Calculated properties

According to r2SCAN meta-GGA, VRuRhGe (I-4m2) has an imaginary dielectric function ε_2 (interband only) at 0.5 eV of 56, an imaginary dielectric function ε_2 (interband only) at 0.75 eV of 32, an imaginary dielectric function ε_2 (interband only) at 1 eV of 21, an imaginary dielectric function ε_2 (interband only) at 1.25 eV of 22, an imaginary dielectric function ε_2 (interband only) at 1.5 eV of 27 and an imaginary dielectric function ε_2 (interband only) at 2 eV of 33.
At the r2SCAN meta-GGA level, Ca3Cu6Sn5 (Immm) shows an imaginary dielectric function ε_2 (interband only) at 3 eV of 12 and an imaginary dielectric function ε_2 (interband only) at 5 eV of 6.7.